V on Ni's site in amorphous Ni50Ta50, mean over sites
functional: PBEsol on r2SCAN geometries
remark: the same calculation in r2SCAN missed its lab check; a learned potential made the glass; only 1 site gave a value; sites were chosen for an easy hop of the host's atom
relative activation energy for vacancy hopping vs Ni (barrier difference less binding): -0.01 eV